Simulation summary

Compound; Symmetry; Case; Theory; Remark; Result
MgSiPAs; -; (010)-oriented film, approximately 8 Å in thickness, {110}-oriented in the parent tetragonal frame, bismuth in place of the outermost arsenic; HSE06; -; E_vac − E_CBM 3.87 eV
YBiO₂Se; Cmcm; -; r²SCAN+rVV10; -; effective mass of electrons 0.57 m₀
Ba₂CN₂BrI; Cm; As replacing N (site 1 of 2), 1 of 8 replaced; HSE06; -; "calculated maximum gap around the Fermi energy 3.712 eV; calculated energy separation between the highest filled and lowest empty states 3.712 eV"
MnFe₆Ge; P6̄m2; neutral Ge-on-Fe antisite defect (site 2 of 2), 24-atom supercell, elemental reference states; r2SCAN; -; formation energy E_f -0.02 eV
TiS2; I41/amd; Mo substituting for Ti, 1 in 8; vdW-DF3-opt1; doubtful: it includes the strain energy of another functional's geometry; energy of substitution 2.42 eV
TlMnAsI6; P312; (11-20) surface, 3.7 Å film; PBEsol; -; ionization energy 5.79 eV
La₃Ag₃Zn₈; C2/m; neutral Zn-on-La antisite defect (site 1 of 2), 28-atom supercell, elemental reference states; PBEsol; -; formation energy E_f 2.08 eV
ordered HgS₀.₁₂₅Te₀.₈₇₅; Fmm2; vanadium replacing Hg (site 2 of 4), 1 of 16 replaced; vdW-DF; doubtful: the moment doesn't fit the electron count, so bands are partly filled on this k-mesh; "total magnetic moment per cell 2.833 Bohr magnetons; largest local magnetic moment (spin contribution) 2.756 Bohr magnetons"
La8PdSn2; -; (001) film, about 13 Å thick (on the ordered crystal's own axes), with Lu for the outermost La; PBEsol; -; "average distance from each atom to its closest neighbor 3.041 Å; vertical distance between the top and bottom atoms 11.47 Å; first-neighbor distance from a substitutional site to the film's host atoms 2.622 Å"
Cr₃N₂(0001) slab; R3̄c; film thickness 7.1 Å; HSE06; -; E_vac − E_F 5.67 eV
Mg₆In₂N; Fm3̄m; neutral In-on-N antisite defect, 72-atom supercell, elemental reference states; HSE06; doubtful: it includes the strain energy of another functional's geometry; formation energy E_f 3.40 eV
CuFeCoSnGe; Pmma; -; HSE06; -; "density of states within about 0.4 eV of the Fermi energy 0.227 states/eV per atom; spin polarisation near the Fermi level 31.96 %; largest local magnetic moment (spin contribution) 2.792 Bohr magnetons"
RbGaCr₂O₈; C2/m; vanadium replacing Cr, 1 of 6 replaced; r2SCAN; -; calculated energy separation between the highest filled and lowest empty states 0.323 eV
Ba₂RuH₆; Fm3̄m; neutral vacancy on the Ru sublattice, supercell size: 36 atoms; r2SCAN; doubtful: the result may have an error that comes from the set-up or the analysis; largest local magnetic moment (spin contribution) 0.380 Bohr magnetons
corundum-type V2O3; R-3c; Mg substituting for V, 6.25% Mg; r2SCAN; -; "density of states within about 0.4 eV of the Fermi energy 0.431 states/eV per atom; spin polarisation near the Fermi level 99.31 %; total magnetic moment per cell 29 Bohr magnetons; largest local magnetic moment (spin contribution) 1.691 Bohr magnetons"
Zr2I5Cl; Amm2; -; rVV10; -; bulk elastic modulus 15 GPa
Pd₆AgBi; P4/mmm; -; HSE06; -; density of states within about 0.4 eV of the Fermi energy 0.479 states/eV per atom
β-molybdenum digermanide; I4/mmm; Mn replacing Ge, 1 of 18 replaced; HSE06; -; "density of states within about 0.4 eV of the Fermi energy 0.213 states/eV per atom; spin polarisation near the Fermi level 40.56 %; total magnetic moment per cell 3.509 Bohr magnetons; largest local magnetic moment (spin contribution) 4.246 Bohr magnetons"
BaMgCu2; P63/mmc; Ag substituting for Cu, 1 in 16; r2SCAN; -; energy of substitution -0.33 eV
SO₃ (sulfuric anhydride); P2₁/c; Nb replacing S, 1 of 8 replaced; LDA; doubtful: it includes the strain energy of another functional's geometry; energy of substitution -2.37 eV
KAuI₄ (potassium tetraiodoaurate); P2₁/c; -; HSE06; -; minimum interatomic distance 2.638 Å
MgYNi₂Si₂(112̄0) slab; P3̄m1; film thickness 8.1 Å; LDA; -; E_vac − E_F 4.35 eV
Zr2TiCN2; P3m1; Mo substituting for Zr (next to 3 C and 3 N), 25% Mo; r2SCAN; -; "lattice parameter along the a axis 3.168 Å; lattice parameter c 7.700 Å; doped-site bond distance d_avg, averaged over the 6 nearest neighbours 2.229 Å; volume change per atom -3.439 %"
KUF₆; R3̄; -; PBEsol; -; mean atomic volume 16.8 A^3/atom